compound & functional & calculated band gap E$_{g}$ of SnSe$_{2}$ [eV] \\
\hline
Bi2Te2S on SnSe2 & HSE06 with r2SCAN's spin-orbit shift & 1.45 \\